rhombohedral Rb-Ba-Bi compound Rb₄BaBi₂ (R3m, no. 160) / r2SCAN / volume 48.3 Å³ per atom